* an isolated pair of neutral Ne and Rh atoms, lowest electronic state found, positive if the Rh end is positive: scalar-relativistic r2SCAN dipole moment at R = 1.8 Å -0.97 D, dipole moment at R = 2 Å -2.14 D, dipole moment at R = 2.2 Å -1.62 D, dipole moment at R = 2.4 Å -1.20 D, dipole moment at R = 2.6 Å -0.86 D, dipole moment at R = 2.8 Å -0.60 D
* gaseous NbEtCl4: PBE0-D3(BJ) permanent electric dipole moment 1.88 D, energy of the highest-lying occupied molecular orbital -8.26 eV, theoretical E_gap (HOMO-LUMO) 4.58 eV, zero-point correction 184.5 kJ mol⁻¹, standard absolute molar entropy, 298 K 442 J/(mol K), strongest infrared absorption peak, harmonic wavenumber 395 cm^-1
* gaseous RhOF, name: fluorooxorhodium: ωB97M-V without VV10//ωB97X-D3(BJ) permanent electric dipole moment 1.21 D
* gaseous BF2Cl: PBE0-D3(BJ) permanent electric dipole moment 0.27 D, energy of the highest-lying occupied molecular orbital -9.93 eV, theoretical E_gap (HOMO-LUMO) 9.64 eV, zero-point correction 28.5 kJ mol⁻¹, standard absolute molar entropy, 298 K 276 J/(mol K), strongest infrared absorption peak, harmonic wavenumber 1257 cm^-1
* gaseous Nb(C7H7)(C5H4Me) (C7H7 has SMILES C1=CC=C[CH-]C=C1), from the crystal with space group P21/c, 4 formula units per primitive cell, hypothetical packing copied from the Ta analogue: rev-vdW-DF2 dipole moment magnitude 1.82 D, average Nb–C bond length 2.351 Å
* gaseous RhCl3: PBE0-D3(BJ) (remark: a ground state's spin is unsure) dipole moment (magnitude) 1.58 D, highest occupied molecular orbital (HOMO) level -8.13 eV, theoretical ΔE_HOMO-LUMO 3.37 eV, vibrational zero-point energy 9.2 kJ mol⁻¹, S⦵ at 298 K 338 J/(mol K)
* gaseous Ir(CO)4: ωB97X-D3(BJ) magnitude of the dipole moment 0.00 D
* gaseous GeMe4, name: tetramethylgermane: ωB97M-V without VV10//ωB97X-D3(BJ) permanent electric dipole moment 0.00 D
* gaseous [Mg(OiPr)2]2: PBE0-D3(BJ) permanent electric dipole moment 0.29 D, energy of the highest-lying occupied molecular orbital -6.68 eV, theoretical E_gap (HOMO-LUMO) 5.95 eV, zero-point correction 1032.5 kJ mol⁻¹, standard absolute molar entropy, 298 K 732 J/(mol K), strongest infrared absorption peak, harmonic wavenumber 1269 cm^-1
* gaseous Al(C7H9N)Cl3 (C7H9N has SMILES Cc1cncc(C)c1), from the crystal with space group P-1, 2 formula units per primitive cell, hypothetical packing copied from the Ga analogue: rev-vdW-DF2 dipole moment magnitude 10.18 D, average Al–Cl bond length 2.129 Å, average Al–N bond length 1.982 Å
* isolated Rh⁰–Ta⁰ atom pair, lowest electronic state found, positive if the Ta end is positive: scalar-relativistic r2SCAN dipole moment at R = 0.35 Å 2.56 D, dipole moment at R = 0.4 Å -1.31 D, dipole moment at R = 0.45 Å -2.59 D, dipole moment at R = 0.5 Å 1.10 D, dipole moment at R = 0.6 Å 0.92 D, dipole moment at R = 0.7 Å 0.39 D
* gaseous C8H12O8Si (SMILES CC(=O)O[Si](OC(C)=O)(OC(C)=O)OC(C)=O), from the crystal with space group P-421c, 2 formula units per primitive cell: rev-vdW-DF2 dipole moment magnitude 0.00 D, lowest harmonic vibrational wavenumber 27 cm^-1, average Si–O bond length 1.655 Å
* gaseous CuC5F6HN2, the monomer of Cu3(C5HF6N2)3 (C5HF6N2 has SMILES FC(F)(F)c1cc(C(F)(F)F)[n-]n1), from the crystal with space group P-1, 2 formula units per primitive cell: rev-vdW-DF2 dipole moment magnitude 5.89 D, lowest harmonic vibrational wavenumber 9 cm^-1
* gaseous Co(CO)2(NO)(PH3): PBE0-D3(BJ) permanent electric dipole moment 3.25 D, energy of the highest-lying occupied molecular orbital -6.53 eV, theoretical E_gap (HOMO-LUMO) 4.99 eV, zero-point correction 136.4 kJ mol⁻¹, standard absolute molar entropy, 298 K 426 J/(mol K), strongest infrared absorption peak, harmonic wavenumber 1905 cm^-1
* gaseous Sn(C8H14NS2)2(Me)2 (C8H14NS2 has SMILES CN(C(=S)[S-])C1CCCCC1), from the crystal with space group Pnma, 4 formula units per primitive cell: rev-vdW-DF2 dipole moment magnitude 3.72 D, average Sn–S bond length 2.569 Å, average Sn–C bond length 2.153 Å
* an isolated pair of neutral Zr and In atoms, lowest electronic state found, positive if the In end is positive: scalar-relativistic r2SCAN dipole moment at R = 0.3 Å -1.23 D, dipole moment at R = 0.35 Å -2.87 D, dipole moment at R = 0.4 Å 0.27 D, dipole moment at R = 0.45 Å -0.96 D, dipole moment at R = 0.5 Å -3.10 D, dipole moment at R = 0.6 Å -4.29 D
* gaseous MoO2(HCOO)Br: ωB97X-D3(BJ) magnitude of the dipole moment 3.49 D
* gaseous LuI3, name: lutetium triiodide: ωB97M-V without VV10//ωB97X-D3(BJ) permanent electric dipole moment 0.01 D
* gaseous HfCl3(StBu), name: (tert-butanethiolato)trichlorohafnium: ωB97M-V without VV10//ωB97X-D3(BJ) permanent electric dipole moment 3.01 D
* gaseous GeMe3I, name: iodotrimethylgermane: ωB97M-V without VV10//ωB97X-D3(BJ) permanent electric dipole moment 2.88 D
* isolated Pd⁰–Au⁰ atom pair, lowest electronic state found, positive if the Au end is positive: scalar-relativistic r2SCAN dipole moment at R = 0.9 Å -0.54 D, dipole moment at R = 1 Å 1.48 D, dipole moment at R = 1.1 Å -0.51 D, dipole moment at R = 1.2 Å -0.24 D, dipole moment at R = 1.3 Å -0.39 D, dipole moment at R = 1.4 Å -0.23 D
* gaseous Rh(OAc), name: (acetato)rhodium: ωB97M-V without VV10//ωB97X-D3(BJ) permanent electric dipole moment 2.34 D
* an isolated pair of neutral Zn and Ru atoms, lowest electronic state found, positive if the Ru end is positive: scalar-relativistic r2SCAN dipole moment at R = 2.2 Å 0.20 D, dipole moment at R = 2.4 Å 0.05 D
* gaseous PCl2(OiPr), name: dichloro(isopropoxy)phosphine: ωB97M-V without VV10//ωB97X-D3(BJ) permanent electric dipole moment 2.30 D